Calculated properties

Compound & Case & Functional & Remark & Ea [eV] & Reverse activation energy from the adsorbed products [eV] \\
\hline
a-SiO2 with 4.1 OH/nm² & reaction O-H* + O-POCl2* → (O)2POCl* + HCl (later ligand exchange; following O-H* + POCl3 → O-POCl2* + HCl; the grafted P is bonded to one O of the surface), lateral cell area of 1.45 nm² & rev-vdW-DF2//r2SCAN+rVV10 & r2SCAN+rVV10 missed its lab check on barriers; one patch of a glass that a learned potential made & 1.79 & 1.71 \\